{"compound": "LiNbO3", "space_group": "Amm2", "lab value": "LiNbO3 (hexagonal, R3c): formation enthalpy = -1365.2 kJ/mol (298 K)", "method": "PBE", "remark": "doubtful: it includes the strain energy of another functional's geometry", "formation energy per atom [eV atom⁻¹]": -2.54}
{"compound": "AuAg2Sn2", "space_group": "Aea2", "method": "PBEsol", "formation energy per atom [eV atom⁻¹]": 0.04}
{"compound": "Na2BiNbO6", "space_group": "R3", "method": "vdW-DF-C09", "formation energy per atom [eV atom⁻¹]": -2.03}
{"compound": "stishovite (SiO2)", "lab value": "formation enthalpy = -874.4 kJ/mol, or -3.0207 eV/atom (stishovite, 298 K)", "method": "MS2", "remark": "doubtful: it includes the strain energy of another functional's geometry", "formation energy per atom [eV atom⁻¹]": -2.82}